First-principles data

rev-vdW-DF2//r2SCAN+rVV10 run on clean (100)-oriented TiN surface, reaction Hf(NMe2)4 → C8H23HfN4* + H* (by C-H scission, on the surface's metal atoms; Hf(NMe2)4 = tetrakis(dimethylamido)hafnium) at a full inhibitor layer of butanethiol (bound by BuSH → C4H9S* + ½ H2; 5.6 per nm²), less one molecule per cell,, A = 1.78 nm² per cell (remark: not checked against measurements; from a constrained structure, not a true saddle; the reference layer relaxed to a lower form) finished: transition-state energy referenced to the reactants at infinite separation = 3.04 eV, inhibitor-induced shift in transition-state energy (inhibited minus uninhibited surface, each at its best site) = 4.54 eV
r2SCAN+rVV10 run on clean W(110), reaction HfCp(NMe2)3 → Hf(C5H5)(NMe2)2* + NMe2* (HfCp(NMe2)3 = (cyclopentadienyl)tris(dimethylamido)hafnium) at a full inhibitor layer of octylphosphonic acid (bound by OctPO3H2 → PC8H18O3* + ½ H2; 5.4 per nm²), A = 1.48 nm² per cell (remark: not checked against measurements; a structure isn't fully relaxed; a surface atom is drawn up, over an unknown barrier; from a constrained structure, not a true saddle; its electronic state is in doubt) finished: transition-state energy referenced to the reactants at infinite separation = 13.36 eV, activation barrier relative to the adsorbed state = 13.93 eV, inhibitor-induced shift in transition-state energy (inhibited minus uninhibited surface, each at its best site) = 16.33 eV
rev-vdW-DF2 on r2SCAN+rVV10 geometries run on non-crystalline SiO₂ of normal mass density from a bond-switching simulation, reaction Si-O + NH3 → Si-NH2 + H-O of one molecule with one Si-O bond, attack at the Si of one SiO4 unit, 1.64 Å bond picked for low final-state energy, leaving O shared by 2 Si with a bridging angle of 143° (remark: barely checked against measurements; the glass is a bond-switching model; probably about 0.2 eV too low, to judge by coupled cluster on molecules) finished: energy of the activated complex relative to the free gas and the bare glass = 0.74 eV, activation energy relative to the molecule's lowest-energy state next to the bond = 1.14 eV
HSE06-D3(BJ)//r2SCAN+rVV10 run on amorphous TiO₂ with 4.1 OH/nm², reaction O-[C3H9Si]* + HfCl4 → O-HfCl3* + [C3H9Si]Cl at a full inhibitor layer of (dimethylamino)trimethylsilane (bound by SiMe3(NMe2) + H* → SiC3H9* + C2H7N; 3.4 per nm²), less one molecule per cell,, A = 1.46 nm² per cell (remark: not checked against measurements; one patch of a glass that a learned potential made) finished: transition-state energy referenced to the reactants at infinite separation = -0.16 eV, activation barrier relative to the adsorbed state = 1.77 eV, ΔE, separated reactants → adsorbed products = -1.08 eV, ΔE, separated reactants → separated products = 0.04 eV
r2SCAN+rVV10 run on amorphous Ta2O5 with 4.7 OH per nm², reaction O-[C3H9Si]* + Ru(EtCp)2 → O-Ru(EtCp)* + [C3H9Si]EtCp (Ru(EtCp)2 = bis(ethylcyclopentadienyl)ruthenium) at a full inhibitor layer of (dimethylamino)trimethylsilane (bound by SiMe3(NMe2) + H* → SiC3H9* + C2H7N; 3.9 per nm²), less one molecule per cell,, 1.27 nm² cell (remark: not checked against measurements; a higher saddle may lie on the way; from a constrained structure, not a true saddle; one patch of a glass that a learned potential made; the slab has a lower form) finished: transition-state energy referenced to the reactants at infinite separation = 2.34 eV
ωB97M-V//r2SCAN+rVV10 run on amorphous Al₂O₃ with 7.2 OH/nm², reaction [C2F3O2]* + MoO2Cl2 → Cl* + [C2F3O2]MoO2Cl* at a full inhibitor layer of CF3COOH (bound by CF3COOH + OH* → C2O2F3* + H2O; 3.6 per nm²), A = 1.11 nm² per cell (remark: not checked against measurements; one patch of a glass that a learned potential made; the slab has a lower form) finished: transition-state energy referenced to the reactants at infinite separation = 0.59 eV, activation barrier relative to the adsorbed state = 1.37 eV
r2SCAN+rVV10 run on bare Si(001)-2×1 surface with one As atom occupying the closest equivalent top-layer position that has no bond to the site, reaction AsH3(g) → AsH2* + H* (dissociative adsorption) at the two atoms of one dimer (bare Si and bare Si), A = 2.36 nm² per surface cell (remark: this method missed its lab check on barriers; a lower path may exist) finished: apparent barrier referenced to separated reactants = -0.38 eV, energy barrier of the reverse step = 2.18 eV
rev-vdW-DF2 on r2SCAN+rVV10 geometries run on silicon-rich a-SiN:H ([H] = 13 at.%, cell composition Si₅₂N₅₆H₁₆), reaction Si-N + HF → Si-F + H-N of one molecule with one Si-N bond, scission of a representative 1.75 Å bond, with 4 N around the attacked silicon and 3 Si around the leaving nitrogen, whose other bonds lie 118° and 127° from it (remark: barely checked against measurements; the glass is a bond-switching model; probably about 0.2 eV too low, to judge by coupled cluster on molecules; the attacked bond doesn't fully break; a higher saddle may lie on the way) finished: energy of the activated complex relative to the free gas and the bare glass = 1.09 eV, activation energy relative to the molecule's lowest-energy state next to the bond = 1.63 eV
HSE06-D3(BJ)//r2SCAN+rVV10 with a CCSD(T) cluster correction run on β-Si3N4(0001) with 6.0 F and 6.0 NH per nm², etch step (*N)2SiF2 + HF(g) → (*N)SiF3 + *NH (HF breaking the Si-N back bond; once the site has reacted with 1 HF; the site also has a dative bond to *NH2), 1.50 nm² cell (remark: r2SCAN+rVV10 missed its lab check on barriers) finished: ΔE‡ measured from the separated reactants = 0.83 eV
HSE06-D3(BJ)//r2SCAN+rVV10 run on hydroxylated m-ZrO₂(1̄11) surface (4.5 bridging OH/nm²), reaction [C6H6N]* + Hf(NMe2)4 → NMe2* + [C6H6N]Hf(NMe2)3* (Hf(NMe2)4 = tetrakis(dimethylamido)hafnium) at a full inhibitor layer of aniline (bound by aniline + OH* → C6H6N* + H2O; 2.3 per nm²), A = 1.33 nm² per cell (remark: not checked against measurements; from a constrained structure, not a true saddle; the top may be a constrained point on the way into the layer) finished: transition-state energy referenced to the reactants at infinite separation = -0.61 eV
r2SCAN+rVV10 run on amorphous Si₂N₂O network, reaction Si-O + HF → Si-F + H-O of one molecule with one Si-O bond, one typical bond, r = 1.64 Å, θ(Si–O–Si) = 122°, nearest neighbors of attacked Si: 1 O and 3 N, of leaving O: 2 Si (remark: barely checked against measurements; a learned potential made the glass; other bonds change too; probably about 0.2 eV too low, to judge by coupled cluster on molecules; the highest of 2 saddles; the attacked bond doesn't fully break; a higher saddle may lie on the way) finished: energy of the activated complex relative to the free gas and the bare glass = 1.50 eV, activation energy relative to the molecule's lowest-energy state next to the bond = 1.57 eV
optB88-vdW//r2SCAN+rVV10 run on amorphous HfO₂ with 6.7 OH/nm², reaction [C4H9S]* + MoCl5 → Cl* + [C4H9S]MoCl4 at a full inhibitor layer of butanethiol (bound by BuSH + OH* → C4H9S* + H2O; 3.3 per nm²), A = 1.19 nm² per cell (remark: not checked against measurements; an unconfirmed saddle; one patch of a glass that a learned potential made) finished: transition-state energy referenced to the reactants at infinite separation = -1.24 eV, activation barrier relative to the adsorbed state = 0.43 eV